Simulation summary

Crystal; Symmetry; Functional; Remark; net magnetization [μ_B/atom]
Na2CoCl4; Pnma; r2SCAN+rVV10; the magnetic order is undecided; 0.0
PtTeBr; P42/mmc; r2SCAN+rVV10; -; 0.0
LiPt6Be; R-3; DFT-r2SCAN; -; 0.0
PrScSi; I4/mmm; DFT-PBE; 4f moments left out; 0.2
LiMnO(SO4); Cc; DFT-r2SCAN; -; 0.0
Ba3SrLu2Bi2O12; P-4m2; DFT-r2SCAN; -; 0.0
VCrPtGa; F-43m; DFT-r2SCAN; -; 0.0
Ru2IrSb3S3; Pc; DFT-PBE; -; 0.0
CoSi2O5; Pc; r2SCAN+U; the magnetic order is undecided; 0.0
MnRhGe; Pnma; r2SCAN+rVV10; -; 1.3
belloite (Cu(OH)Cl); -; DFT-r2SCAN; -; 0.0
MgAl2Te4; I-42m; HSEsol; -; 0.0